Computed values

Compound, Symmetry, Functional, Remark, Result
RbGdIn7Ga3Te12, C2, r2SCAN+rVV10, the magnetic order is undecided, net magnetization 0.29 μB/atom
orthorhombic ScClF2, "Cmcm, #63", HSE06+D3, -, average volume per atom 18.6 Å3/atom
tetragonal SrLaAlVO6, "I-4m2, #119", r2SCAN+U, -, "lowest energy among non-FM spin configurations, referenced to FM -9 meV per magnetic atom"
BaY5O8, Pmn21, r²SCAN, -, density ρ 5.81 g/cm³; energy above the convex hull of competing phases 96 meV per atom; E_coh per atom 6.81 eV per atom; total density of states (TDOS) at E_F 0.03 per eV per atom